Calculated properties

Sc2MgAu4Zn (R-3m) was studied in r²SCAN, where its real permittivity ε′ at 633 nm equals -8.2 and its imaginary relative permittivity (2nk) at 633 nm equals 5.8.

orthorhombic intermetallic Sc2RhCuGa4 (Amm2) was studied in r²SCAN, where its real permittivity ε′ at 633 nm equals -1.2 and its imaginary relative permittivity (2nk) at 633 nm equals 22.